First-principles data

In2AlBN4 in I-4, #82, +2% uniaxial strain along [110], other dimensions held | DFT-PBEsol | computed electronic band gap 1.31 eV